Computed values

* a-SiO2 (4.1 OH/nm²), aniline adsorbed, 1.45 nm² supercell, gas pressure 10 Pa: transition-state theory on r2SCAN+rVV10 (remark: not checked against measurements; one patch of a glass that a learned potential made; the slab has a lower form) base-10 logarithm of the equilibrium fractional coverage of the intact adsorbate at 250 °C, without reactions -3.1
* amorphous HfO2 with 6.7 OH per nm², dichlorobis(cyclopentadienyl)hafnium adsorbed on a full inhibitor layer of butanethiol (bound by BuSH + OH* → C4H9S* + H2O; 3.3 per nm²), 1.19 nm² cell, gas at 10 Pa: transition-state theory on ωB97M-V//r2SCAN+rVV10 (remark: not checked against measurements; one patch of a glass that a learned potential made; with estimated vibrations) base-10 logarithm of the equilibrium fractional coverage of the intact adsorbate at 250 °C, without reactions -5.3